Compound & Space group & Functional & Remark & E_form [eV atom⁻¹] \\
\hline
TiW₅Sb₂ & P4̄m2 & MACE-MPA-0 (machine-learned potential) & - & 0.30 \\
Hf₂Ti₃NbN₆ & P6̄m2 & r²SCAN & - & -1.72 \\
ordered Mg₀.₂₅Cd₀.₇₅Te₀.₅S₀.₂₅Se₀.₂₅ & Pm & LDA & - & -0.60 \\
ZrWAg & P4/nmm & SG4 & - & -0.02 \\
ordered Zn₀.₄Hg₀.₆Te & I4̄m2 & PET-OMAD-S+D3(BJ) (machine-learned potential) & - & -0.14 \\
Ba2Li3Ge & R-3m & AM05 & - & -0.12 \\
ordered Ta₀.₅Nb₀.₅BiO₅ & Amm2 & GGA-PBEsol & - & -1.60 \\
MgAgP & P4/nmm & rMS-RPBEl & - & -0.29 \\
CaCu₂AlS₄ & I4̄2m & GGA-PBEsol & - & -0.96 \\
BaZn₂Si & R3̄m & GGA-PBEsol & - & -0.17 \\
ScCuAg & I4mm & r²SCAN & - & -0.25 \\
MgSc₄C₂S & P6̄m2 & vdW-DF-cx & doubtful: it includes the strain energy of another functional's geometry & -0.95 \\